Calculated properties

monoclinic intermetallic Mn3Fe6Ir3Ga4 (Cm, monoclinic)
functional: r2SCAN with spin-orbit coupling in second variation
orbital contribution μL to the moment of the most magnetic atom in r²SCAN: 0.029 μB